According to r2SCAN+rVV10, SrPbMnS4 (No. 43) has a bulk modulus K of 39 GPa.
According to r2SCAN+rVV10, ZrTaSe4 (No. 10) has a calculated electronic band gap of 0.00 eV.
According to DFT (r2SCAN), K2AuBi (No. 63) has a D_calc of 5.67 g/cc, an energy relative to competing phases of -30 meV per atom and an energy of cohesion of 2.37 eV per atom.
At the r2SCAN+rVV10 level, C4H12NBr (No. 129) shows a net spin moment of 0.00 μ_B/atom.
According to DFT (r2SCAN), the (1 1 2) Hf2NiAl8 surface (No. 123) (non-spin-polarized) has a work function Φ of 4.37 eV.
At the DFT (r2SCAN) level, the (1 1 3) ordered Mg3.75Hg0.25In surface (No. 123) shows a surface energy γ of 0.66 J/m2.
At the DFT (r2SCAN) level, ZrFe5Si3 (No. 176) (non-spin-polarized) shows a D_calc of 6.94 g/cc, an energy of cohesion of 4.92 eV per atom and a density of states at the Fermi energy of 0.991 per eV per atom.
At the r2SCAN+rVV10 level, RbLa(SeO3)2 (No. 15) shows a G of 21 GPa and a tensile modulus of 54 GPa.